Calculated properties

| Compound | Symmetry | System | Method | Remark | Result |
|---|---|---|---|---|---|
| F_O in amorphous In-Zn oxide (In:Zn = 2:1) | - | charge +1, as a fluoride ion, with F bonded to In at 2.21 Å, In at 2.29 Å, In at 2.34 Å | DFT-r2SCAN | a learned potential made the glass | harmonic wavenumber of the highest localised defect vibration (host immobilised) 352 cm⁻¹; Bader charge on that F atom -0.81 e |
| CNH2* -> CNH* + H* on RhSi(011) with the MnP structure, Si-terminated, in the b < a < c setting | - | - | rev-vdW-DF2 | - | length of the breaking N-H bond in the transition state 1.52 Å; imaginary frequency of the transition state (magnitude, rigid slab) 917 cm⁻¹; net atomic Bader charges summed over the adsorbate in the transition state -0.64 e; ΔZPE‡ (forward) -0.23 eV |
| O vacancy binding two H atoms in a-Ga2O3 | - | - | DFT-r2SCAN | a learned potential made the glass; not checked against measurements | site-to-site spread (1σ) in the lowest elementary-step reaction barrier from two metal-coordinated H to H2 at charge 0 0.20 eV; standard deviation over sites of the lowest single-hop migration barrier for H moving between metal atoms, charge state 0 0.43 eV; site-to-site standard deviation of the lowest single-hop barrier from two metal-bound H atoms to one metal-bound H and a hydroxyl group in charge state 0 0.34 eV |
| CaNi2Si2 | I4/mmm | r2SCAN structure | DFT-HSE06 | - | ⟨vF⟩ 7.41 ×10⁵ m/s |
| complex between the products MoH(O)F3 and SiF(OSiH3)3 of the gas-phase reaction of MoOF4 with SiH(OSiH3)3 | - | singlet; second reactant: a molecular model of a hydride; surface modeled: silica | ωB97X-D3(BJ) | - | Si–F distance (bond formed in the reaction) 1.62 Å; Si-F Mayer bond order (bond formed by the reaction) 0.96 |
| CH3CHC(ads) → CH2CHC(ads) + H(ads) on Si-terminated IrSi(011) (axes b < a < c) | - | - | r2SCAN+rVV10//rev-vdW-DF2 | the same calculation in rev-vdW-DF2 missed its lab check | intrinsic activation energy of the surface step, from the adsorbed reactant 1.03 eV |
| Y-doped m-ZrO2 (P21/c), 6.25 cat% Y, with 1.56% compensating O vacancies | - | clamped to the polar phase's (001) plane at -2% biaxial strain, in its own lowest orientation, one quasi-random Zr30Y2O63 cell | DFT-PBEsol | not checked against measurements | mean static dielectric constant at fixed strain 19.2; ε⊥ at constant strain (long axis ∥ film normal, twofold axis in the film plane) 16.6; tr(ε∞)/3 5.23; minimum principal static dielectric constant (clamped, constant strain) 16.4; intermediate principal static κ at fixed strain 20.0; highest principal component of the static clamped-strain permittivity 21.1 |
| hexagonal close-packed elemental ruthenium | - | substitutional Rh (Rh_Ru) | DFT-r2SCAN | the same calculation in PBEsol missed its lab check | P_min, lowest principal value of the elastic dipole tensor Pij (P > 0 for expansion) 0.2 eV; intermediate principal elastic dipole component (sign convention: positive = expansive) 0.2 eV; P1 (elastic dipole principal values ordered P1 ≥ P2 ≥ P3, positive for dilatation of the crystal) 0.6 eV |
| D513 Ni2Al3(11-20) roughened by 0.5 monolayer of its own atoms on random lattice sites | - | mean of 2 samples, 135 Å² surface cell | LAK + Boltzmann transport | the same calculation in r2SCAN missed its lab check on pure metals | 1 − p, with p the Fuchs specularity parameter (0 for specular reflection) 0.857; thickness-normalized surface resistivity contribution, Δρ·t per surface, thick film, current-direction average 27.07 μΩ cm nm; surface-scattering contribution to the resistivity–thickness product per surface, thick-film limit, current along [0001] 32.49 μΩ cm nm; surface-scattering contribution to the resistivity–thickness product per surface, thick-film limit, current along [1-100] 21.66 μΩ cm nm |
| amorphous In-Ga-Zn oxide (In:Ga:Zn = 1:4:1) | - | Ga atom (bonded to 5 O; 2.67 Å from the defect) at interstitial H (charge -1; as a hydroxyl; nearest metals Ga at 2.4 Å, Ga at 2.5 Å, In at 2.6 Å, Ga at 2.7 Å and In at 2.9 Å) | HSE06 on r2SCAN geometries | such values missed their lab check; a learned potential made the glass; metals trap two of the electrons, and in HSE06 such forms are almost never as stable as charge +1; includes a lasting rearrangement of the glass | ⁷¹Ga quadrupolar coupling constant C_Q 25.1 MHz |
| interstitial-type H defect near the interface of a monoclinic HfO2(001) layer on non-crystalline SiO2 | - | 6.3 Å into the amorphous SiO2 from interface 1, bonded to 1 O at charge +1, bonded to 1 Si at charge -1 | HISS | one site in one model; a metastable level in HSE06; its depth differs with its charge; the same calculation in HSE06 missed its lab check | trap energy above the monoclinic HfO2 valence band, 0/-1 transition 4.10 eV |
| Pca2_1 Hf0.5Zr0.5O2(001) ferroelectric capacitor with RhAl(110) top and bottom electrodes in short circuit | - | 8 cation planes thick, ordered alloy, CsCl-type RhAl strained to fit the film, abrupt single-domain model, polarization counted from cubic fluorite, polarized from bottom to top, with one O vacancy in the outermost layer at the top interface, one per 79 Å², neutral cell | PBEsol on r2SCAN+rVV10 geometries | not checked against measurements | VFE (uncorrected, relative to O2 at 0 K) 3.96 eV |
| amorphous multicomponent oxide with In, Ga and Zn cations in a mole ratio of 1:1:4 | - | O atom (bonded to 1 In, 1 Ga and 2 Zn at 1.90 to 2.17 Å), defect-free, quenched sample 1 | r2SCAN with semicore states | such values missed their lab check; a learned potential made the glass | ¹⁷O quadrupole coupling constant (C_Q) -2.16 MHz |
| a free-standing (101) film of 6 cation layers cut from polar orthorhombic (Pca21) Hf0.5Zr0.5O2 | - | polar axis c, Hf and Zr in alternate planes, with 1 × (F⁻ added on the positive face and O replaced by F on the negative face) per 37 Å² cell | HSE06 on r2SCAN+rVV10 geometries | not checked against measurements | surface energy per unit area (mean of both faces, relative to the crystal and free HF and H2O at 0 K) 0.9 J/m²; formation energy relative to bulk monoclinic P21/c and gas-phase HF and H2O at 0 K 421.6 meV per cation; polymorph energy of the bulk from which the slab was cut, measured from the monoclinic (P21/c) bulk 66.5 meV per cation; E(modified film + released H2O) − E(bare film + consumed HF), per pair of charges added to the faces -3.559 eV; vacuum level on the side the polarization points toward minus that on the opposite side -0.29 eV; ΔIP vs. bare film (bulk VBM reference, mean of both surfaces) 0.44 eV |
| interstitial H at the coincidence interface of RuAl(110) with N-terminated TiN(111) | - | one solute atom per 1.64 nm², matched at 13:21 surface cells, rotated by 11.3°, TiN strained by 1.7% and -1.2% | RPBE | not checked against measurements; an idealized interface, with no sites tried inside the TiN | energy of the solute at its most stable segregation site minus that at an interstitial site in bulk RuAl -0.24 eV |
| AlHF* dissociation to AlH* + F* at the (111) surface of rhodium | - | - | rev-vdW-DF2 | this method missed its lab check; a bond is so stretched that an adsorbate may be little more than its pieces | intrinsic activation energy of the surface step, from the adsorbed reactant 2.34 eV |
| SnF4 surface with (001) orientation | - | reaction Sn* + 4 F* + 3 Al(CH3)3(g) → Sn vacancy + SnF(CH3)3(g) + 3 AlF(CH3)2(g) at a top Sn atom (originally bonded to 6 F), 1.65 nm² cell | ωB97M-V//r2SCAN+rVV10 | r2SCAN+rVV10 missed its lab check on which materials etch | overall reaction energy per atom removed -0.21 eV |
| elemental silicon | Fd-3m | substitutional Rh on the Si site at the 30° Shockley partial dislocation, Burgers vector 1/6⟨112⟩, line along ⟨110⟩, glide plane (111), core structure: glide set, with its core atoms paired along the line, one defect per 15.4 Å of line | HSE06 on r2SCAN geometries | the same calculation in r2SCAN missed its lab check | dislocation binding energy for a Fermi level 0.16 eV above the valence band maximum, positive if attractive 0.22 eV; dislocation binding energy for a Fermi level 1.11 eV above the valence band maximum, positive if attractive 1.11 eV |
| bare Mo(110) | - | surface Mo atom (bonded to 10 Mo, and to 2 F of the adsorbate; level with the adsorbate-free surface's top heavy atom; one of 2 alike) beside the adsorbed product of the step WF4* → WF3* + F* (earlier: WF6 dissociates at its bond to F, then the fragment gives F to the face), coverage 0.89 per nm² | r2SCAN+rVV10 | the product may have lower forms | minimum Mo–Mo bond length 2.64 Å; d_max(Mo–Mo) 3.18 Å; shortest Mo–F bond length to the adsorbate 2.12 Å; longest surface–adsorbate Mo–F bond 2.31 Å |
| the gas-phase dissociative ionization e⁻ + Ir(chd) → Ir⁺ + chd + 2 e⁻ | - | chd: 1,3-cyclohexadiene | B2GP-PLYP-D3(BJ)//ωB97X-D3(BJ) | not checked against measurements; includes a large, rough spin-orbit shift; a ground state's spin is unsure | thermochemical threshold Eth(0 K) 11.39 eV |
| RP-phase Sr4Ti3O10 | - | (001) film at -0.5% biaxial strain, space group Cmce | r2SCAN+rVV10 | not checked against measurements | average bond length dav of Sr 2.698 Å; smallest nearest-neighbor distance around Sr 2.478 Å; effective coordination number of Sr 10.3; largest Sr displacement magnitude u_max from ideal positions 0.02 Å; average bond length dav of Ti 1.947 Å; smallest nearest-neighbor distance around Ti 1.937 Å |
| gas-phase dissociative ionization e⁻ + IrCp(SMe2) → Ir(SMe2) + Cp⁺ + 2 e⁻ | - | - | r2SCAN-D4//ωB97X-D3(BJ) | not checked against measurements; a ground state's spin is unsure | thermochemical threshold Eth(0 K) 11.67 eV |
| ZnF2 surface with (110) orientation | - | reaction Zn* + 2 F* + 2 H(Me2amd)(g) → Zn vacancy + Zn(Me2amd)2(g) + 2 HF(g) (Me2amd = N,N'-dimethylacetamidinate) at a top Zn atom (originally bonded to 5 F), 1.65 nm² cell | r2SCAN+rVV10 | this method missed its lab check on which materials etch | overall reaction energy per atom removed 3.95 eV |
| methylated amorphous SiO2 (a model of SiOCH), with 2.8 Si-CH3 and 1.4 OH per nm² | - | TiCl4 adsorbed, 1.45 nm² cell | transition-state theory on rev-vdW-DF2//r2SCAN+rVV10 | not checked against measurements; one patch of a glass that a learned potential made; the slab may have a lower form | log10 of the rate constant for non-dissociative desorption in s⁻¹ at 150 °C 12.9 |
| β-carborundum | - | H interstitial defect (H_i), charge -1, no free-carrier scattering, 1e20 defects/cm³, 300 K, relaxation-time approximation | PBEsol (partly with r2SCAN force constants) + T-matrix and Boltzmann transport | the same calculation in r2SCAN missed its lab check on dopants that give free carriers; the defect's scattering is probably a little low; may not be converged in the phonon mesh | frequency at which the cumulative κL reaches 50% of its total 4.0 THz; phonon MFP at 50% thermal conductivity accumulation 830 nm |
| Si2ON2 | Cmc21 | Fe on Si's site | DFT-r2SCAN | this charge state isn't settled | QTAIM charge of the Fe atom with the defect in the +1 charge state 1.61 e |
| NbOI2-structured monolayer NbOBr2 | - | at -4% biaxial strain, relaxed from a polar start | r2SCAN+rVV10 | not checked against measurements; it has no polar well | Nb-O distance (Nb with 6 neighbors) 1.87 Å; minimum Nb–Br distance for 6-fold coordinated Nb 2.58 Å; max d(Nb-Br) for CN(Nb) = 6 2.68 Å |
| amorphous organosilicate dielectric (SiCOH) with a CH2 bridge fraction of 0.25 (model composition Si32C16O48H32) | - | one CO molecule, at one cell's bottleneck, in a ring of 7 Si and 7 O atoms, centred 2.46 Å from the nearest atom of the undisturbed glass, closest contact C to O 2.69 Å | r2SCAN+rVV10 | the glass is a bond-switching model | length of the diffusive jump over the energy barrier 5.1 Å; largest shift in position of a glass atom from before to after the hop 0.4 Å; activation energy for that single hop out of the shallower well (coarser computational settings) 0.45 eV; activation energy for that single hop out of the deeper well (coarser computational settings) 0.55 eV |
| solution-phase equilibrium [Ce(HO2)2(H2O)5]⁺ ⇄ [Ce(HO2)2(OH)(H2O)4] + H⁺ (solvent: water) | - | ligand, in any protonation state: peroxide | ωB97M-V/C-PCM//B3LYP-D4 with no outer waters and a literature proton hydration energy | the same calculation in ωB97M-V/SMD missed its lab check | acidity constant pK_a at 25 °C 12.5 |
| Mo on Ta's site in amorphous Ta50N32O18 | - | mean over sites | DFT-r2SCAN | a learned potential made the glass | Bader charge on the Mo atom 0.68 e; volume assigned to molybdenum by Bader partitioning of the charge density 14.6 Å3; magnetic moment per Mo atom 0.0 Bohr magnetons; d_min(Mo–X), X = any neighbouring atom 2.08 Å |
| substitutional nitrogen impurity (N_O) in amorphous In-Ga-Zn-O of composition In:Ga:Zn = 3:2:1 | - | at an O site originally bonded to Ga at 1.97 Å, In at 2.12 Å, In at 2.19 Å, In at 2.22 Å | DFT-HSE06 | a learned potential made the glass; not checked against measurements, and a related check on crystals missed; a single hole may be bound too weakly; one site in one model | effective two-electron correlation energy (U_eff) 0.49 eV |
| two-atom system of uncharged P and La in free space | - | lowest electronic state found, classical scattering by the repulsive part of the potential, by centre-of-mass energy | scalar-relativistic Hartree-Fock | not checked against measurements | σm at 100 eV 4.74 Å²; σm at 300 eV 2.77 Å²; σm at 1000 eV 1.33 Å²; σm at 3000 eV 0.636 Å² |